[PBEsol] ordered Cd0.5Zn0.5S [P3m1], under biaxial strain of +3% in the (0001) plane: reciprocal of the direction-averaged inverse hole effective mass = 0.347 m0